## MnFePdSi (space group F-43m)
PBE results
DOS within ~0.4 eV of EF: 0.470 states/eV per atom
spin polarisation near the Fermi level: 44.97 %
max. atomic spin moment ms: 3.148 Bohr magnetons

## ordered W0.5Mo0.5N (space group Pmm2), W-site Zr, 1/8 substitution
PBE results
DOS within ~0.4 eV of EF: 0.506 states/eV per atom

## potassium (space group Fm-3m)
LDA results
DOS within ~0.4 eV of EF: 0.686 states/eV per atom
Drude ħω_p (rms average over x, y and z): 4.810 eV
direction-averaged ρλ: 18.78 10⁻¹⁶ Ω m²
observed: K (Im-3m): plasma energy 3.9 eV

## Li2CdPd (space group Fm-3m)
r2SCAN results
DOS within ~0.4 eV of EF: 0.297 states/eV per atom

## Na2Li4InSb (space group R-3m)
PBEsol results
DOS within ~0.4 eV of EF: 0.324 states/eV per atom

## Hf2Ti2NbC5 (space group Imm2)
PBE results
DOS within ~0.4 eV of EF: 0.223 states/eV per atom

## TaW3S8 (space group Pmm2)
LDA results
DOS within ~0.4 eV of EF: 0.260 states/eV per atom

## alpha-titanium trichloride (space group R-3)
LDA results
DOS within ~0.4 eV of EF: 0.654 states/eV per atom
spin polarisation near the Fermi level: 78.39 %
max. atomic spin moment ms: 0.845 Bohr magnetons

## A15 Nb3Pb (space group Pm-3n), In substituting for Pb, 25% In
PBE results
remark: doubtful
DOS within ~0.4 eV of EF: 1.160 states/eV per atom

## ordered Hf0.5Zr0.5 (space group R-3m), Hf-site Sc, Sc doping level: 25%
PBE results
DOS within ~0.4 eV of EF: 1.510 states/eV per atom

## Be (space group P63/mmc)
r2SCAN results
DOS within ~0.4 eV of EF: 0.054 states/eV per atom

## frohbergite (iron ditelluride)
BLYP results
DOS within ~0.4 eV of EF: 0.256 states/eV per atom